DFT results

HfZrSe<sub>2</sub>Te<sub>2</sub> [P-3m1], neutral vacant zirconium site, pure-element reservoirs, 48-atom supercell by optB88-vdW (remark: doubtful: it includes the strain energy of another functional's geometry) => defect formation energy 5.01 eV
Cd<sub>2</sub>SnGeAs<sub>4</sub>(100) slab [I-42m], film thickness 11.8 Å by LDA => electron affinity 4.69 eV